First-principles data

r²SCAN gives the (101̄7) facet of MgSi(BO₃)₂ [R3̄] a γ_surf of 1.1 J m-2.

GGA-PBEsol gives the (100) facet of Li₃NiIr₅Zn [Cm] (without spin polarization) a γ_surf of 1.7 J m-2.

AMSET without the carriers' screening of phonons (r2SCAN's bands fitted to HSE06's, with spin-orbit coupling) gives CuAu-ordered Ga2AsP [P-4m2] a thermoelectric power from AMSET for 10¹⁹ electrons/cm³ at 600 K of -347 uV/K, an intrinsic electron–polar-phonon scattering rate at 600 K of 26.5 per ps, a polar optical phonon (POP) fraction of intrinsic electron scattering at 600 K of 85 % and an n-type electrical conductivity from AMSET at a carrier density of 10¹⁹ cm⁻³ and T = 600 K of 175 S/cm.

HSE gives Cu₂ZnNiO₄ [P4₁22] a wavenumber of the most intense infrared band (HSE06) of 432 cm⁻¹, a HSE06 IIR of the most intense line of 3021 km/mol per formula unit, a HSE06 total integrated infrared absorption intensity per unit volume of 57.30 km/mol per Å³, a strongest IR line intensity normalized to the sum of all IR intensities, calculated with HSE06 of 68 % and a highest zone-centre vibrational wavenumber from HSE06, excluding the LO shift of 600 cm⁻¹.